Compound & Symmetry & System & Functional & Remark & Result \\
\hline
beta-Ga2O3 & C2/m & Cr on Ga's site, octahedral Ga site, charge +1, 2 unpaired electrons, no free-carrier scattering, 1e20 defects/cm³, averaged over directions & r2SCAN + T-matrix and Boltzmann transport & this method missed its lab check on dopants that give free carriers; leaves out scattering by the defect's spin or reorientation; the change in the bonds probably reaches beyond the atoms calculated & κ$_L$ (300 K, defect mass perturbation only) 18.6 W/(m K) \\
alpha-aluminium oxide & R$\bar{3}$c & Fe$_{\mathrm{i}}$, charge state +1, 3 unpaired electrons, free-carrier scattering neglected, defect concentration 1 × 10²⁰ cm⁻³, directionally averaged & HSE06 (partly with r2SCAN force constants) + T-matrix and Boltzmann transport & the same calculation in r2SCAN missed its lab check on dopants that give free carriers; the defect's scattering is probably a little low; leaves out scattering by the defect's spin or reorientation & lattice thermal conductivity at 300 K with defect scattering from force-constant changes only (defect mass neglected) 28.0 W/(m K) \\
zinc-blende ZnTe & - & substitutional B on the Zn site, q = +1, defect density 1×10²⁰ cm⁻³, without phonon-carrier scattering & HSE06 (partly with r2SCAN force constants) + T-matrix and Boltzmann transport & the same calculation in r2SCAN missed its lab check on dopants that give free carriers & κ$_L$ (300 K, defect mass perturbation only) 16.4 W/(m K) \\
zinc-blende ZnSe & F-43m & Ga on Zn's site, charge +1, no free-carrier scattering, 1e20 defects/cm³ & PBEsol (partly with r2SCAN force constants) + T-matrix and Boltzmann transport & the same calculation in r2SCAN missed its lab check on dopants that give free carriers & κ$_L$ (300 K, defect mass perturbation only) 18.1 W/(m K) \\